Computed values

r²SCAN-D4//ωB97X-D3(BJ) gives the gas-phase dissociative electron attachment e⁻ + Se(OiPr)2 → Se(OiPr)⁻ + OiPr (remark: not checked against measurements) a thermochemical reaction threshold ΔE(0 K) of 0.57 eV.
r²SCAN + harmonic transition-state theory predicts that Cl_i migration in IrSi [#62] (along [010], the fastest diffusion direction, p(HCl) = p(H2) = 1 bar, assuming a dilute solution and no compound formation) (remark: not checked against measurements; the small cell strains the interstitial, raising its energy; the small cell strains the saddle, raising its energy) has a log10 P (permeability in atoms/m/s, T = 100 °C) of -76.1, a log10 P (permeability in atoms/m/s, T = 400 °C) of -34.7 and a log10 P (permeability in atoms/m/s, T = 800 °C) of -15.5.
GGA-PBEsol gives a single W adatom on Cu(100) with a quarter monolayer of O (remark: the same calculation in r2SCAN+rVV10 missed its lab check on metal adatoms; the adatom is metastable, as it's lower once it enters or rearranges the surface; the added element's arrangement is assumed) an atomic adsorption energy with respect to the isolated atom (negative means binding) of -3.281 eV.
DD-RSH-CAM gives a substitutional vanadium impurity at the Zn site in cubic ZnS (remark: less sure for a partly filled d or f shell; this method missed its lab check) a (0/+) thermodynamic transition level above the valence band edge of 2.06 eV and a (0/+) thermodynamic transition level below the conduction band edge of 2.04 eV.
r²SCAN+rVV10 predicts that W(CO)6 adsorbed on the hydroxylated monoclinic HfO2 (001) surface (7.6 bridging OH/nm²) (molecular adsorption, coverage 0.95 nm⁻²) has a shortest O(adsorbate)-Hf(surface) bond length of 3.03 Å, a shortest O-H···O hydrogen bond length, from surface H to acceptor O of 2.26 Å and a largest-magnitude change in W-C bond length on adsorption (signed) of -0.022 Å.
binary-encounter-Bethe (BEB) theory on G0W0 levels//ωB97X-D3(BJ) predicts that gaseous Ti(NMe2)(OH) (name: (dimethylamido)(hydroxo)titanium) (remark: not checked against measurements) has an electron-impact ionisation rate coefficient for Maxwellian electrons at kT = 2 eV of 1.2e-15 m³/s, an electron-impact ionisation rate coefficient for Maxwellian electrons at kT = 3 eV of 5.9e-15 m³/s, an electron-impact ionisation rate coefficient for Maxwellian electrons at kT = 5 eV of 2.8e-14 m³/s and an electron-impact ionisation rate coefficient for Maxwellian electrons at kT = 10 eV of 1.2e-13 m³/s.
RPBE on rescaled rev-vdW-DF2 geometries predicts that substitutional Al replacing one N atom at a depth of 2.1 Å beneath the TiN(100) surface (remark: the same calculation in rev-vdW-DF2 missed its lab check on pure metals; metastable, as a structure with a displaced host atom lies over 1 eV lower; reference state: run without spin, though it may be magnetic) has a segregation energy relative to the equivalent site 4.3 Å below the surface (negative if this site is favored) of -0.37 eV.
HISS predicts that As on O's site in bixbyite In2O3 [Ia-3] (net spin 0 μB at charge +5 and 1 μB at charge +4, in a metastable form at charge +5) (remark: it has rearranged away from the named sites; one charge is never the lowest (negative U); an unsure charge correction; one vibration describes it poorly; such values missed their lab check) has a Huang–Rhys factor S for relaxation in charge state +5 from the geometry of charge state +4 of 50, an effective vibrational energy ħΩ of the charge +5 state along the +5/+4 configuration coordinate of 37 meV and an effective vibrational energy ħΩ of the charge +4 state along the +5/+4 configuration coordinate of 28 meV.